Task: estimate the HISS result for the (101) surface of Sc4NbCo5 (P4/mmm) (12.1 Å film).
Answer: density of states within about 0.2 eV of the Fermi energy 0.285 states/eV per atom, electron spin polarization in an energy window around EF 57.63 % and maximum atom-resolved spin moment 2.076 Bohr magnetons

Task: estimate the PET-OMat-S (machine-learned potential) result for Ga₃Sr₂ (Fdd2, orthorhombic).
Answer: E_form -0.40 eV atom⁻¹

Q: What does HSE give for neutral Te_Zn (next to 1 Se and 3 Te) in ordered ZnSe₀.₅Te₀.₅ (R3m, rhombohedral) (periodic cell with 28 atoms)?
A: The theoretical widest band gap in the vicinity of the Fermi level is 1.163 eV and the theoretical energy separation between the highest filled and lowest empty states is 1.163 eV.
Experiment gives undoped ZnSe0.5Te0.5 (alloy, F-43m) a band gap of 2.3 eV.

Q: What does r2SCAN+D4 give for a (1 0 0)-oriented surface of ordered Mg₀.₄Cd₀.₆S (Imm2, orthorhombic) (8.1 Å thin film)?
A: The γ_surf is 0.63 J/m².

Task: estimate the PBEsol+DMFT result for a (1 0 0)-oriented surface of As₂Co₄Hf (P4₂/mnm, tetragonal) (7.0 Å thin film).
Answer: largest long-lived d-shell local moment in the paramagnetic state 1.129 Bohr magnetons, max. instantaneous d moment 1.687 Bohr magnetons and QP mass enhancement 2.137

Q: What does BLYP give for neutral Oᵢ in ordered BaIn₀.₅Ga₃.₅ (P4̄m2, tetragonal) (30-atom supercell, elemental reference states) (remark: doubtful: it includes the strain energy of another functional's geometry)?
A: The formation enthalpy is -2.52 eV.

Q: What does optB88-vdW give for Cd substituting for Zn (site 2 of 4) in Hg2Zn4S3Se3 (P1) (1 in 8) (remark: doubtful: it includes the strain energy of another functional's geometry)?
A: The energy of substitution is 0.33 eV.

Q: What does r²SCAN give for a (1 1 1)-oriented surface of Cl₆PdTl₂ (Fm3̄m, cubic) (11.2 Å thin film)?
A: The IP is 7.29 eV.

Task: estimate the PET-OMat-S (machine-learned potential) result for BiCPbSc₄ (Cmcm, orthorhombic).
Answer: polycrystalline transverse sound velocity 2.456 km/s and θD from elastic constants 290.0 K

Q: What does vdW-DF-cx give for Ni4B4ClF19 (C2) (remark: not the ground state)?
A: The maximum atom-resolved spin moment is 1.731 Bohr magnetons.

Task: estimate the EAM (force field) result for PtPd2Al (I4/mcm) (remark: doubtful; without LO-TO splitting).
Answer: ω_max(Γ) 291 1/cm

Q: What does WC give for a (101̄0)-oriented surface of Ni₃Sr₂ (P3̄m1, trigonal) (10.5 Å thin film) (remark: doubtful: the cells may be in different spin or electronic states, so their differences needn't come from the stated change)?
A: The vacuum work function is 1.93 eV.

Task: estimate the GGA-PBEsol result for AuCu₄Mg₃Zn (Fmm2, orthorhombic).
Answer: atomic volume 14.5 A^3/atom

Task: estimate the HSE result for the (100) surface of Ag5Cu2 (C2/m) (4.7 Å film).
Answer: density of states within about 0.2 eV of the Fermi energy 0.270 states/eV per atom

Task: estimate the GGA-PBEsol result for a sheet of CuC₃NH₄I.
Answer: EA 3.50 eV

Task: estimate the WC result for BaCuO₄ (P1̄, triclinic) (remark: doubtful).
Answer: reciprocal of the direction-averaged inverse hole effective mass 2.771 m_e

Q: What does GGA-PBEsol give for AsIn₃P₂ (C2, monoclinic)?
A: The bulk modulus B0 is 63 GPa.

Q: What does HSE give for the (11-20) surface of CeTi2O6 (P-31m) (10.1 Å film)?
A: The average nearest-neighbour interatomic distance is 1.894 Å, the separation of the film's two opposite outermost atomic planes is 9.308 Å and the shortest nearest-neighbor distance is 1.805 Å.

Task: estimate the HSEsol result for neutral Fe_Nb in a sheet of FeNb₂S₆ (periodic cell with 27 atoms).
Answer: total spin moment per cell 7 Bohr magnetons and maximum atom-resolved spin moment 2.844 Bohr magnetons

Task: estimate the HSE result for neutral Hᵢ in Au₂BaO₂ (I4₁/amd, tetragonal) (periodic cell with 30 atoms).
Answer: greatest distance moved by any host atom 0.870 Å

Q: What does r2SCAN+rVV10 give for Ti3FeRu5Si3 (Imm2)?
A: The theoretical E_gap is 0.26 eV.

Task: estimate the optB88-vdW result for Ge_Al in AlLiO₆Si₂ (C222, orthorhombic) (1/4 substitution).
Answer: total spin moment per cell 1 Bohr magnetons and maximum atom-resolved spin moment 0.332 Bohr magnetons

Task: estimate the SOGGA11 result for Cd_Fe (next to 8 Fe) in D03-ordered triiron aluminide (1/24 substitution).
Answer: density of states within about 0.4 eV of the Fermi energy 1.159 states/eV per atom, electron spin polarization in an energy window around EF -15.30 % and maximum atom-resolved spin moment 2.302 Bohr magnetons

Task: estimate the GGA-PBEsol result for a neutral Al vacancy in AuAlS2 (P2/c) (32-atom cell) (remark: doubtful).
Answer: total spin moment per cell 0.486 Bohr magnetons and maximum atom-resolved spin moment 0.071 Bohr magnetons